First-principles data

When Ga on Al's site next to Zn on Al's site in wurtzite AlN in P63mc (charge 0, spin 1/2, about Cs symmetry, nucleus: Al with 4 N at 1.89 to 1.90 Å, 2.89 Å from the atom with the most spin) is calculated with PBEsol on HSE06 geometries (remark: the isotropic part lacks core polarization), the ²⁷Al Fermi contact coupling A_iso is 4.14 MHz and the ²⁷Al anisotropic hyperfine constant b (A∥ = a + 2b) is 0.35 MHz.
When Mg_Al-N_O in alpha-alumina in R-3c (charge +1, spin 1/2, about C1 symmetry, nucleus: Al with 5 O at 1.85 to 1.97 Å and 1 N at 1.93 Å, 1.93 Å from the atom with the most spin) is calculated with DD-PBE0 on HSE06 geometries (remark: the isotropic part lacks core polarization), the ²⁷Al Fermi contact coupling A_iso is -24.4 MHz and the ²⁷Al anisotropic hyperfine constant b (A∥ = a + 2b) is 0.97 MHz.